Zr4C3N (Pm-3m), neutral carbon antisite on the nitrogen site, 32-atom cell, from the pure elements by DFT-PBE -> defect formation energy 1.86 eV
SnPtS3Se (Ima2), neutral sulfur antisite on the platinum site, 24-atom cell, from the pure elements by DFT-PBEsol -> defect formation energy 2.46 eV
fluorite-type CoSi2, neutral cobalt antisite on the silicon site, 24-atom cell, Co-rich by PET-OMat-S (machine-learned potential) -> defect formation energy 0.18 eV
zinc-blende CdSe, neutral selenium monovacancy, 32-atom cell, Se-rich by PBE+D3 (remark: doubtful: it includes the strain energy of another functional's geometry) -> defect formation energy 3.03 eV
intermetallic Li4PtPdGa2 (R3m), neutral gallium antisite on the platinum site, 32-atom cell, from the pure elements by PET-OMat-S (machine-learned potential) -> defect formation energy 1.30 eV
Ge3Si5 (R3m), neutral silicon antisite on the germanium site (site 1 of 3), 32-atom cell, Ge-rich by SevenNet-l3i5 (machine-learned potential) -> defect formation energy -0.06 eV
ZrSSe, neutral S vacancy in a sheet, 36-atom cell, from the pure elements by DFT-PBEsol -> defect formation energy 2.74 eV
gallium aluminum arsenide (Ga4AlAs5) (R3m), neutral gallium antisite on the aluminum site, 40-atom cell, from the pure elements by DFT-r2SCAN (remark: doubtful) -> defect formation energy 0.35 eV
cobalt fluoride (CoF2) (P42/mnm), neutral interstitial fluorine, 24-atom cell, Co-rich by DFT-PBE (remark: doubtful: it includes the strain energy of another functional's geometry) -> defect formation energy 1.46 eV
hafnium titanium oxide (HfTiO4) (Pc), neutral oxygen monovacancy (next to 2 Hf and 2 Ti), 24-atom cell, from the pure elements by TPSS (remark: doubtful: it includes the strain energy of another functional's geometry) -> defect formation energy 5.54 eV
TlBi2 (P6/mmm), neutral Bi vacancy, 36-atom cell, Bi-rich by rSCAN (remark: doubtful: it includes the strain energy of another functional's geometry) -> defect formation energy 0.31 eV
intermetallic Nb3Ag (P2/m), neutral silver monovacancy, 32-atom cell, Nb-rich by PET-OMAD-S (machine-learned potential) -> defect formation energy 2.29 eV
intermetallic Pt2Al3 (P-3m1), neutral aluminum monovacancy (11-fold site), under -0.8% of biaxial strain in the (0001) plane, 30-atom cell, Al-rich by DFT-r2SCAN (remark: doubtful: it includes the strain energy of another functional's geometry) -> defect formation energy 2.88 eV
epsilon-InSe, neutral indium monovacancy (site 1 of 2), 32-atom cell, Se-rich by vdW-DF-C09 (remark: doubtful: it includes the strain energy of another functional's geometry) -> defect formation energy 1.40 eV
2H delafossite CuInO2, neutral copper monovacancy, 32-atom cell, from the pure elements by MACE-MPA-0 (machine-learned potential) -> defect formation energy 0.68 eV
NiPS3 (C2/m), neutral phosphorus monovacancy, 30-atom cell, from the pure elements by DFT (LDA) (remark: doubtful: it includes the strain energy of another functional's geometry) -> defect formation energy 0.03 eV
SiGe (P1), neutral silicon monovacancy (site 4 of 5), 30-atom cell, Si-rich by SevenNet-l3i5 (machine-learned potential) -> defect formation energy 1.91 eV
WMoS3Te (P3m1), neutral sulfur antisite on the molybdenum site, 24-atom cell, from the pure elements by DFT-PBE (remark: doubtful: it includes the strain energy of another functional's geometry) -> defect formation energy 6.36 eV
layered hexagonal AlN, neutral interstitial nitrogen, 48-atom cell, Al-rich by DFT-PBE -> defect formation energy 7.38 eV
Ni2PAs (P3m1), neutral interstitial nickel, 36-atom cell, from the pure elements by DFT-PBEsol -> defect formation energy 0.50 eV
In6NP5 (P2), neutral indium antisite on the phosphorus site (site 3 of 3), 24-atom cell, from the pure elements by DFT-PBE -> defect formation energy 2.15 eV
scandium aluminum nitride (Sc2AlN3) (Immm), neutral aluminum antisite on the scandium site, 30-atom cell, from the pure elements by DFT (LDA) (remark: doubtful: it includes the strain energy of another functional's geometry) -> defect formation energy 2.14 eV
scandium indium nitride (Sc4In3N7) (C2/m), neutral scandium antisite on the indium site (site 2 of 2), 28-atom cell, from the pure elements by DFT (LDA) (remark: doubtful: it includes the strain energy of another functional's geometry) -> defect formation energy -4.49 eV
gallium aluminum arsenide (Ga5Al3As8) (P3m1), neutral gallium monovacancy (site 4 of 5), 48-atom cell, from the pure elements by DFT-PBEsol (remark: doubtful: it includes the strain energy of another functional's geometry) -> defect formation energy 3.31 eV